First-principles data

The etch step (*O)3Si(OH) + HF(g) → (*O)2SiF(OH) + *OH (HF breaking the Si-O back bond) on amorphous SiO2 with an OH coverage of 4.1 nm⁻² (initial first coordination shell of one Si: four O neighbors at 1.59, 1.61, 1.64, 1.65 Å, in-plane cell area 1.45 nm²) was studied in r²SCAN+rVV10 (remark: one patch of a glass that a learned potential made; one site of one small amorphous model; the surface is metastable, as it has a lower form), where its bond length of the newly formed Si–F bond in the product state equals 1.59 Å and its bond length of the newly formed O–H bond in the product state equals 0.96 Å.

The etch step (*Si)2(*SiH)SiF + HF(g) + H2O(g) → (*Si)(*SiH)SiF2 + *SiH + H2O(g) (HF breaking the Si-Si back bond, with H2O as the proton's relay; biaxially strained by -2%) on H-terminated Si(100)-(2×1) (one H per dimer atom) (lateral cell size: 1.14 nm²) was studied in r²SCAN+rVV10, where its d(Si–F) of the new bond in the product equals 1.60 Å and its d(Si–H) of the new bond in the product equals 1.49 Å.